DFT results

| compound | space group | case | functional | remark | result |
|---|---|---|---|---|---|
| ZrBiSe | Immm | - | r2SCAN | - | ΔHf -0.89 eV/atom |
| trigonal GaB2Sb3 | P3m1 | - | SCAN | - | average DOS within approximately ±0.2 eV of the Fermi level 0.079 states/eV per atom |
| tetragonal HfPt2Si2 | I4/mmm | - | optB88-vdW | - | computed Eg 0.00 eV |
| PtZn2 | I4/mmm | - | AM05 | doubtful: it includes the strain energy of another functional's geometry | ΔHf -0.32 eV/atom |
| cubic ordered Cd0.75Zn0.25O | P-43m | (110) in-plane biaxial strain of +0.5% | r2SCAN | without LO-TO splitting | highest-frequency Γ mode without LO–TO splitting 504 cm⁻¹ |
| cubic magnesium germanide | - | - | HSE06 | - | average volume per atom 21.6 Å^3/atom |
| Ta4Al3 | P6/mmm | - | LDA | - | ΔHf -0.19 eV/atom |
| cubic ScAgPb | F-43m | - | r2SCAN | - | lowest zone-center optical phonon frequency (negative if imaginary) 134.6 cm⁻¹ |